Simulation summary

According to r2SCAN+D3(BJ), a C-for-N substitution (C_N) (site 4 of 4) in N₃Ti₅V in Cmmm (1 in 12) has a substitutional energy of 2.09 eV. At the PET-OMat-S (machine-learned potential) level, a Sr-for-Na substitution (Sr_Na) in Ag₃NaSe₄Zr in P4̄3m (1 in 4) shows a substitutional energy of -1.16 eV. At the OFR2 level, a Se-for-Te substitution (Se_Te) (4-fold site) in AgPt₄Te₈ in I4̄m2 (1 in 16) (remark: doubtful: it includes the strain energy of another functional's geometry) shows a substitutional energy of -0.05 eV. At the r²SCAN level, a vanadium-for-Ti substitution (site 2 of 3) in Al₉Mo₃Ti₄ in P4/mmm (1 in 8) shows a substitutional energy of 0.43 eV. According to SCAN+rVV10, a Ta-for-Ge substitution (Ta_Ge) in Cu₂GeO₄ in Fddd (1 in 4) (remark: not the ground state; doubtful: it includes the strain energy of another functional's geometry) has a substitutional energy of -3.36 eV. At the HSE level, an O-for-N substitution (O_N) in La₃NTe₃ in C2/m (1 in 4) (remark: doubtful: it includes the strain energy of another functional's geometry) shows a substitutional energy of -2.40 eV. According to r²SCAN, a Ni-for-Fe substitution (Ni_Fe) in FeMn₃Si₄Y₂ in P4̄m2 (1 in 4) has a substitutional energy of -0.63 eV. According to r2SCAN+D3(BJ)-ATM, a Hf-for-Hg substitution (Hf_Hg) in wurtz-stannite Cu₂HgS₄Si (1 in 4) (remark: doubtful: it includes the strain energy of another functional's geometry) has a substitutional energy of -1.39 eV. According to MACE-MPA-0 (machine-learned potential), a Bi-for-Sn substitution (Bi_Sn) in Ge₄Si₃Sn in Fmm2 (1 in 4) has a substitutional energy of 0.58 eV. At the DFT-LDA level, In substituting for Si in Zr2Si in I4/mcm (1 in 8) shows a substitutional energy of 2.16 eV. According to GGA-PBEsol, a P-for-Bi substitution (P_Bi) in Bi₂CaLi₂Na₂ in R3̄m (1 in 8) has a substitutional energy of 0.00 eV. According to GGA-PBEsol, Ge substituting for N in SiC2N4 in Pn-3m (1 in 16) (remark: doubtful: the cell isn't fully relaxed) has a substitutional energy of 5.32 eV. According to GGA-PBEsol, Te substituting for S in Mg3SSe2 in Cc (1 in 6) has a substitutional energy of 1.36 eV. According to GGA-PBEsol, a Sc-for-Ti substitution (Sc_Ti) (site 1 of 3) in Sn₂Ti₅ in C2/m (1 in 20) has a substitutional energy of 0.05 eV. According to r²SCAN, a S-for-Se substitution (S_Se) in As₄Ga₄HgSe in R3m (1 in 4) (remark: doubtful) has a substitutional energy of -0.16 eV. At the r²SCAN level, a Te-for-Cl substitution (Te_Cl) in BClH₄Na₂O₄ in P4/nmm (1 in 4) shows a substitutional energy of 4.43 eV. According to r2SCAN+rVV10, an In-for-Ti substitution (In_Ti) (site 1 of 2) in Hf₂S₁₀Ti₂Zr in P3m1 (1 in 6) has a substitutional energy of 3.59 eV. At the HSE level, a P-for-C substitution (P_C) in hafnium lead carbide MAX phase (1 in 8) (remark: doubtful) shows a substitutional energy of 0.45 eV. At the rVV10 level, Ru substituting for Ga in Heusler Co2MnGa in Fm-3m (1 in 8) shows a substitutional energy of 1.52 eV. According to HSE, Si substituting for W in WAl12 in Im-3 (1 in 4) has a substitutional energy of 2.63 eV. According to r²SCAN, Au substituting for Ti in Ti3AlC in C2/m (1 in 21) has a substitutional energy of 2.25 eV. According to HSE, Si substituting for C (next to 3 Ta and 3 V) in HfTaVC2 in R3m (1 in 14) (remark: doubtful: it includes the strain energy of another functional's geometry) has a substitutional energy of 3.02 eV. At the vdW-DF2 level, As substituting for Co in CoSn2 in I4/mcm (1 in 8) (remark: doubtful: it includes the strain energy of another functional's geometry) shows a substitutional energy of 1.04 eV. According to SevenNet-0 (machine-learned potential), a Bi-for-Cd substitution (Bi_Cd) in AgAlCd₂O₄ in I4̄2m (1 in 8) has a substitutional energy of 0.23 eV.